Compound  Space group  Case  Functional  Result  expt.
LiO8  Cm  strained +3% in shear between [010] and [100]  PBEsol  DOS within ~0.2 eV of E_F 0.290 states/eV per atom; E(ε) − E(0) 0.557 meV/atom; stress in shear 0.702 GPa  -
Y2PdZnAl4  Amm2  -  LAK  DOS within ~0.2 eV of E_F 0.314 states/eV per atom  -
MnGaGe  P4/nmm  strained +2.25% in shear between [110] and [001]  optB88-vdW  DOS within ~0.2 eV of E_F 0.701 states/eV per atom; near-E_F spin polarization -36.18 %; largest on-site spin moment 1.880 μB; E(ε) − E(0) 1.684 meV/atom; stress in shear 1.558 GPa  unstrained MnGaGe (Cu2Sb type, P4/nmm): ordered moment = 1.66 μB (for Mn, M(I) site)
NbPt  P4/mmm  -  mBEEF  DOS within ~0.2 eV of E_F 0.519 states/eV per atom; avg. Fermi velocity v_F 6.675 10⁵ m/s  -
Ga3PBi2  P3m1  -  r2SCAN  DOS within ~0.2 eV of E_F 0.099 states/eV per atom  -
V5Zn  Cmmm  -  LDA  DOS within ~0.2 eV of E_F 1.119 states/eV per atom  -
Ga2Al2N3P  P3m1  under biaxial strain of +1.6% in the (0001) plane  HSE12s  DOS within ~0.2 eV of E_F 0.016 states/eV per atom; E(ε) − E(0) 6.829 meV/atom; average of the two in-plane principal stresses (tension taken as positive) 5.273 GPa  -
LaZn2GaGe  Imm2  -  HSE06  DOS within ~0.2 eV of E_F 0.218 states/eV per atom  -